Calculated properties

Compound, Space group, Method, Tuned share of exact exchange at short range [%], Spread of the Wannier function that it's tuned on [Å²]
GaAlSb2, I-42d, an optimally tuned hybrid (PBE-based), 27.2, 3.93
Zn4Be6Ge3Si7N20, Pm, an optimally tuned hybrid (PBE-based), 25.9, 1.25
Ba3Sr3Be2O8, P1, an optimally tuned hybrid (PBE-based), 25.2, 1.68
tetragonal Cs1 Sc1 Te2, I4/mcm, an optimally tuned hybrid (PBE-based), 39.1, 3.48
rhombohedral Ag1 Bi1 S2, R-3m, an optimally tuned hybrid (PBE-based), 17.7, 3.66